{"compound": "GaN", "space_group": "P63mc, hexagonal", "system": "ordered alloy with aluminum at a site fraction x = 1/2 on the gallium sublattice, wurtzite, charge-neutral GaAlN2 supercell, space group P3m1, Al occupying entire (0001) planes", "method": "DFT (r2SCAN)", "average lattice parameter a referred to the host unit cell [Å]": 3.144, "average lattice parameter c referred to the host unit cell [Å]": 5.096, "ΔV per Al atom vs. the undoped host [Å^3]": -2.0}
{"compound": "C", "space_group": "Fd-3m, cubic", "system": "ordered alloy with tin at a site fraction x = 1/16 on the carbon sublattice, C15Sn (F-43m), uncharged cell", "method": "DFT-PBEsol", "average lattice parameter a referred to the host unit cell [Å]": 3.802}
{"compound": "Ge", "space_group": "Fd-3m, cubic", "system": "ordered alloy with silicon at a site fraction x = 1/8 on the germanium sublattice, Ge7Si (P-43m), uncharged cell", "method": "RPBE", "average lattice parameter a referred to the host unit cell [Å]": 5.767}
{"compound": "GaAs", "space_group": "F-43m, cubic", "system": "ordered alloy with phosphorus at a site fraction x = 1/8 on the arsenic sublattice, Ga8As7P (F-43m), uncharged cell", "method": "RPBE", "average lattice parameter a referred to the host unit cell [Å]": 5.773}
{"compound": "AlN", "space_group": "P63mc, hexagonal", "system": "ordered alloy with boron at a site fraction x = 1/2 on the aluminum sublattice, wurtzite, charge-neutral AlBN2 supercell, space group P3m1, B occupying entire (0001) planes", "method": "RPBE", "average lattice parameter a referred to the host unit cell [Å]": 2.888, "average lattice parameter c referred to the host unit cell [Å]": 4.703}
{"compound": "InP", "space_group": "F-43m", "system": "ordered alloy with Sc on 1 of 8 In sites, neutral In7ScP8 cell of symmetry F-43m", "method": "DFT (r2SCAN)", "average lattice parameter a referred to the host unit cell [Å]": 5.912, "ΔV per Sc atom vs. the undoped host [Å^3]": 1.1}
{"compound": "Si", "space_group": "Fd-3m, cubic", "system": "ordered alloy with aluminum at a site fraction x = 1/16 on the silicon sublattice, Si15Al (F-43m), uncharged cell", "method": "DFT (r2SCAN)", "average lattice parameter a referred to the host unit cell [Å]": 5.472, "ΔV per Al atom vs. the undoped host [Å^3]": 5.6}